(10-10)-oriented SnCu2Zr surface [P63/mmc], t_film = 3.7 Å
functional: r2SCAN+SOC
remark: doubtful: it includes the strain energy of another functional's geometry
surface formation energy: 1.80 J m-2

VCoSi [P63mc]
functional: r2SCAN-L
remark: doubtful: it includes the strain energy of another functional's geometry
formation energy: -0.45 eV atom⁻¹

Cd2SnSe3S [P1]
functional: PET-OMAD-S (machine-learned potential)
formation energy: -0.47 eV atom⁻¹

YLiCs2I6 [Fm-3m], neutral Y on the Li site (YLi), pure-element reservoirs, 40-atom supercell
functional: r2SCAN+D3(BJ)
remark: doubtful: it includes the strain energy of another functional's geometry
E_f: 1.91 eV

BaAg2Sn2 [I4/mmm], (100) surface, 7.2 Å film
functional: MS-B86bl
DOS within ~0.2 eV of EF: 0.623 states/eV per atom

(001)-oriented Ni6Pt2Fe surface [C2/m], t_film = 14.4 Å
functional: r²SCAN
average nearest-neighbor distance ⟨dNN⟩: 2.456 Å
slab thickness between the outermost nuclei: 13.41 Å
minimum interatomic distance: 2.428 Å

(100)-oriented monoclinic HfO2 surface [P21/c], t_film = 10.0 Å
functional: sX-LDA
ionization potential (IP): 8.59 eV

Mg17Ba2 [R-3m], substitutional K impurity at the Ba site (KBa), 1 in every 4 substituted
functional: AM05
remark: doubtful: it includes the strain energy of another functional's geometry
ΔE_sub: 1.45 eV

cubic DyH2
functional: r²SCAN
total magnetic moment per atom: 1.62 μB per atom

wurtzite-derived Mg2PN3, substitutional Ti impurity at the Mg site (TiMg), 1 in every 12 substituted
functional: MACE-MPA-0 (machine-learned potential)
ΔE_sub: 0.52 eV

Ni2Co8Fe3 [C2/m]
functional: SevenNet-0 (machine-learned potential)
average volume per atom: 10.9 A^3/atom

As2Sb2Te2Se [P21/m]
functional: PET-MAD-S 1.6 (machine-learned potential)
remark: doubtful: it includes the strain energy of another functional's geometry
ΔH_mix relative to As2Sb2Te3 (R-3m) and As2Sb2Se3 (R-3m): 12.80 meV atom⁻¹

(10-10)-oriented Al3RuTa2 surface [P63/mmc], t_film = 13.3 Å
functional: HSEsol+SOC
workfunction: 4.19 eV

GaRh2BaAs [I4mm]
functional: optPBE-vdW
DOS within ~0.4 eV of EF: 0.353 states/eV per atom

IrZrAs [P31m], neutral As on the Ir site (AsIr), 27-atom simulation cell
functional: GGA-PBEsol
DOS within ~0.4 eV of EF: 0.540 states/eV per atom

SrPdNiZn [R3m], (11-20) surface, 6.4 Å film
functional: MACE-MPA-0 (machine-learned potential)
surface formation energy: 0.91 J m-2

Ca3Sb2P [P63]
functional: GGA-PBEsol
optical reflectance for 589 nm light: 43.60 %
index of refraction at 589 nm: 3.963
absorption index k at 589 nm: 1.864
index of refraction at 193 nm: 1.454
absorption index k at 193 nm: 2.134

RbMg4Sb3 [R-3m], neutral Rb interstitial, 32-atom cell
functional: GGA-PBEsol
calculated largest gap near EF: 0.544 eV
calculated energy gap between occupied and unoccupied states: 0.000 eV

GdCuO2 [R-3m], (11-20) surface, 7.2 Å film
functional: HISS
total magnetic moment per atom: 1.75 μB per atom

Pt3Y7 [P63mc]
functional: GGA-PBEsol
DOS within ~0.4 eV of EF: 1.290 states/eV per atom

Zn3Be2SSe4 [I-4m2], neutral Se interstitial (Se_i), 50-atom simulation cell
functional: GGA-PBEsol
calculated largest gap near EF: 1.910 eV
calculated energy gap between occupied and unoccupied states: 1.910 eV

PbLi2Na2Sb2, thin (10-11)-oriented layer, ~8 Å thick, indexed on the ordered crystal's axes
functional: HSE
calculated bandgap energy: 0.72 eV

GaB5P6 [P3m1]
functional: HSE
formation energy: -0.32 eV atom⁻¹

Mo2Se3Te, neutral Se-on-Te antisite in a sheet, 36-atom cell, from the pure elements
functional: HSE
E_f: -0.72 eV

AlAgSTe [Cc]
functional: HSE
bulk modulus K: 53 GPa

Bi [P63/mmc], neutral Bi interstitial (Bi_i), pure-element reservoirs, 32-atom supercell
functional: PBEsol+D3
remark: doubtful: it includes the strain energy of another functional's geometry
E_f: 0.35 eV

CrInCs2I5Cl [I4mm]
functional: MACE-MPA-0 (machine-learned potential)
remark: not the ground state
average volume per atom: 42.9 A^3/atom

CoRu5 [P-3m1], substitutional Ni impurity at the Co site (NiCo), 16.7% Ni substitution
functional: r²SCAN
DOS within ~0.4 eV of EF: 0.851 states/eV per atom
spin polarization around the Fermi energy: -6.64 %
largest on-site spin moment: 1.722 μ_B

artroeite (H2PbAlO2F3), neutral F interstitial (F_i), 36-atom simulation cell
functional: LDA
total spin moment ms of the cell: 1 μ_B
largest on-site spin moment: 0.393 μ_B

MoZr2HfC4 [R3m]
functional: MACE-MPA-0 (machine-learned potential)
bulk modulus K: 291 GPa

L12 NbRu3 [Pm-3m], As substituting for Nb, 1 in 8
functional: r²SCAN
lattice parameter a: 3.865 Å
mean distance between the dopant and its 12 nearest neighbours: 2.703 Å
change in average atomic volume: -0.537 %

(10-11)-oriented Sn2Ni3Au2 surface [R-3m], t_film = 11.0 Å
functional: MACE-MPA-0 (machine-learned potential)
surface formation energy: 1.00 J m-2